Computed values

Task: estimate the r2SCAN+rVV10 result for the band of the rock of CH3 bonded to C (2 modes per cell) at the reacting site after the step O-H* + SiMe3(NEt2) → O-SiMe2(NEt2)* + CH4 on OH-terminated amorphous SiO$_2$ (4.1 OH nm⁻²) (1.5 nm² surface cell) (remark: such values missed their lab check in r2SCAN+rVV10; one small patch, and a learned potential made the glass; the product may have lower forms).
Answer: mean harmonic wavenumber weighted by IR intensity 1107 1/cm and harmonic freq. (deuterated, H → D) 916 1/cm

Q: What does DFT (r2SCAN) give for nitrogen at the oxygen position complexed with nitrogen at the oxygen position in polar orthorhombic HfO$_2$ (#29) (charge +1, at a 3-fold site of O, C1 symmetry, local vibrational mode: the only one, mainly a stretch of N-N) (remark: its lab check passed, but had no case like this)?
A: The harm. freq. is 1084 1/cm and the harmonic wavenumber ν̃ with both of the defect's nitrogen-14 atoms replaced by nitrogen-15 is 1048 1/cm.

Task: estimate the r2SCAN+rVV10 result for a gain peak (mostly the C-H stretch of CH bonded to two C) in the infrared difference spectrum (after less before, reacting groups only, field normal to the surface, 20 cm-1 line width) of the step Si-H* + Ir(acac)3 → Si-Ir(acac)2* + Hacac on H–Si(100)(2×1) with one Si–H bond per dimer atom (1.2 nm² surface cell) (remark: the product may have lower forms).
Answer: harm. freq. 3178 1/cm

Q: What does HSE06 at r2SCAN's lattice give for magnesium at the gallium position complexed with boron at the gallium position in hexagonal GaN (charge 0, C1 symmetry, local vibrational mode: the 3rd highest of 9, mostly of atoms other than the defect's B)?
A: The harm. freq. is 814 1/cm.